Crystal	Space group	Method	Remark	Result
BaCrUO<sub>6</sub>	C2	r2SCAN+U	-	effective density of states for holes at T = 300 K 1.9e+20 cm^-3; energy offset ΔE to the next same-spin valence band 0.27 eV; splitting between the highest spin-up and highest spin-down valence states 0.78 eV
PbCH<sub>5</sub>SBr<sub>3</sub>	Pm	r2SCAN	-	conduction-band effective mass 0.35 m_0
Zr2Au4Al3	Cmce	r2SCAN	-	Au–Al nearest-neighbor distance 2.53 Å; Zr–Au nearest-neighbor distance 3.01 Å
Hf5VN6	C2/m	r2SCAN	metallic, and in good metals electrons carry most of the heat	B/G 1.59; longitudinal wave speed c<sub>L</sub> 6.25 km/s; shear-wave speed c<sub>s</sub> 3.66 km/s; average sound speed v<sub>avg</sub> 4.05 km/s; θ<sub>D</sub> 538 K; minimum lattice thermal conductivity 1.5 W/mK